First-principles data

Q: What does r2SCAN+D3(BJ)-ATM give for Ru$_{3}$As$_{2}$P$_{10}$ in P1?
A: The ΔH$_{mix}$ relative to RuP$_{4}$ (P-1) and RuAs$_{4}$ (P-1) is 19.52 meV/atom.